First-principles data

Task: estimate the vdW-DF3-opt1 result for orthorhombic Rh5RuAl6 (Cmmm).
Answer: density of states within about 0.4 eV of the Fermi level 0.184 states/eV per atom

Q: What does DFT (r2SCAN) give for orthorhombic FeMoO4 (Cmcm) (on the lattice of CuMoO4)?
A: The density of states within about 0.4 eV of the Fermi level is 0.286 states/eV per atom, the spin polarisation near the Fermi level is -98.82 % and the largest spin moment on one atom is 3.631 μB.

Task: estimate the DFT (LDA) result for monoclinic ordered PtS0.75Se0.75Te0.5 (Cm) (+5.4% shear strain between [100] and [010]).
Answer: density of states within about 0.4 eV of the Fermi level 0.335 states/eV per atom

Task: estimate the DFT (r2SCAN) result for cubic Mn3Se4 (Fd-3m).
Answer: density of states within about 0.4 eV of the Fermi level 0.425 states/eV per atom, spin polarisation near the Fermi level 77.78 %, shear modulus (Hill average) 12.75 GPa, Young's modulus (Hill average) 35.71 GPa, elastic constant C11 65.04 GPa and elastic constant C12 57.31 GPa